Calculated properties

crystal, space group, system, measured, method, remark, result
VW2Si6, C2/m, -, -, DFT-r2SCAN, -, theoretical electronic band gap 0.0 eV
KPb3, Pm-3m, -, -, DFT-PBE, doubtful: the cell and its end members may not have kept one structure, mixing energy relative to K and Pb in the Fm-3m structure -88.96 meV per atom
GeSb2Se2Te2, R3m, -, -, DFT (LDA), -, atomic volume 26 Å³/atom
ordered In0.5Ga0.5P0.5Sb0.5, P3m1, "substitutional Pb on the In site (Pb_In), sublattice concentration 1/9", -, r²SCAN+D3(BJ), -, density of states within about 0.4 eV of the Fermi energy 0.175 states/eV per atom
HfMoC, P3m1, "(11-20) facet, 7.8 Å thick layer", -, DFT-PBE, -, density of states within about 0.2 eV of the Fermi energy 0.787 states/eV per atom
Mg2Cd2HgS5, R3m, "(11-20) surface, 4.1 Å film", -, DFT-PBEsol, -, surface energy 0.4 J/m2
TaSiC2, P63mc, -, -, revPBE, -, density of states within about 0.4 eV of the Fermi energy 0.341 states/eV per atom
NbP2, C2/m, "(100) facet, 3.9 Å thick layer", -, PET-MAD-S 1.6 (machine-learned potential), -, surface energy 2.1 J/m2
ordered Si1.5Ge0.5C, P3m1, -, -, DFT-r2SCAN, -, density of states within about 0.4 eV of the Fermi energy 0.172 states/eV per atom
SrCaOsH6, F-43m, "(110) facet, 5.2 Å thick layer", -, DFT-r2SCAN, -, surface energy 0.7 J/m2
Ru2NiCu, R-3m, "(11-20) facet, 6.5 Å thick layer", -, DFT-PBE, -, density of states within about 0.2 eV of the Fermi energy 1.416 states/eV per atom
MnGaAlSe4, R3m, -, -, PBE+D3(BJ), -, lattice parameter a 3.828 angstrom; c 38.37 angstrom; calculated density 4.783 g cm⁻³; average nearest-neighbor distance 2.442 angstrom; average interlayer spacing 12.79 angstrom
Ga2AlPAs2, P3m1, "(11-20) facet, 7.9 Å thick layer", -, HSE06@PBE, -, EA 3.9 eV
dolomite-type BaB2TiO6, -, -, -, DFT-PBEsol, -, theoretical electronic band gap 2.5 eV
cubic SrF2, Fm-3m, "(111) surface, 10.0 Å film", "surface energy 0.356 J/m² (single crystal, (111) face, cleavage)", DFT-PBE, doubtful: it includes the strain energy of another functional's geometry, surface energy 0.3 J/m2
WMoCuAl5, P4/mmm, "neutral Cu-site vacancy (V_Cu), 32-atom supercell, referenced to the pure elements", -, DFT-PBEsol, -, defect formation enthalpy ΔH_f 1.5 eV